compound & space group & system & theory & remark & calculated bandgap energy [eV] \\
\hline
Ti$_2$MoS$_2$Se$_4$ & P3m1 & at the lattice parameters of Nb$_2$MoS$_2$Se$_4$ & HSE & - & 0.47 \\
YBa$_2$Ag$_3$O$_6$ & P4/mmm & at 16 GPa & HSE & - & 0.00 \\
C6Cl4O2 & P21/c & +3% biaxial strain in the (001) plane & SCAN0 & - & 3.49 \\
RbY$_2$TlSe$_4$ & P$\bar{6}$m2 & +2% biaxial strain in (11$\bar{2}$0), no Poisson relaxation & r²SCAN & - & 2.21 \\
C$_2$H$_{18}$CdN$_2$O$_{12}$S$_2$ & P$\bar{1}$ & +1.6% biaxial strain in (001), no Poisson relaxation & r2SCAN+D3(BJ) & - & 5.31 \\
Pb$_3$GeSe$_4$ & C2/m & - & rVV10 & - & 0.00 \\
In$_2$GeTe & I$\bar{4}$2d & - & GGA-PBEsol & - & 0.00 \\
Mn$_2$CoGe & P4/mmm & ε$_{biax}$ = +3% in the (001) plane & HSE & doubtful: it relaxed to a cell whose proportions differ from the given one's by over 8% & 0.00 \\